Computed values

When substitutional Ba on the Rb site in AuKRbSb [P2<sub>1</sub>/m] (1 out of 8) is calculated with SCAN+rVV10 (remark: doubtful: it includes the strain energy of another functional's geometry), the substitution energy E<sub>sub</sub> is 0.0 eV.
We ran r2SCAN meta-GGA on substitutional S on the F site (site 2 of 3) in CrK<sub>2</sub>OF<sub>5</sub> [Cmcm] (10% S substitution) and found that its total magnetization of the cell is 3 Bohr magnetons and its max. atomic spin moment m<sub>s</sub> is 1.019 Bohr magnetons.
When ZrMgN<sub>2</sub> [Pnma] is calculated with r2SCAN meta-GGA, the E<sub>f</sub> is -1.6 eV per atom.
We ran r²SCAN+rVV10 on Cd substituting for Sb in SnSbAs2 [R3m] (1 in 7) and found that its unit-cell edge length a is 3.958 Å, its length of lattice vector c is 22.00 Å, its mean distance between the dopant and its 3 nearest neighbours is 2.802 Å and its per-atom volume change ΔV/V<sub>0</sub> is -3.225 %.
When the (100) surface of Ni<sub>2</sub>PtMo [I4/mmm] (film thickness 5.6 Å) is calculated with r2SCAN meta-GGA, the vacuum work function is 4.8 eV.
When substitutional Sr on the Rb site in MgRbH<sub>2</sub>F [P4/mmm] (1 out of 8) is calculated with r2SCAN meta-GGA, the calculated widest DOS gap near the Fermi level E<sub>F</sub> is 3.304 eV and the calculated E<sub>gap</sub> (HOMO-LUMO) is 0.000 eV.
When the (001) surface of orthorhombic yttrium nickelate perovskite (film thickness 7.7 Å) is calculated with r2SCAN meta-GGA (remark: doubtful: the gap is so narrow that the bands may be crossed or inverted), the calculated VBM–CBM gap is 0.1 eV.
When the (001) surface of potassium hexafluoroarsenate(V) [C2/m] (film thickness 4.2 Å) is calculated with HSE06 hybrid DFT, the EA is 2.5 eV.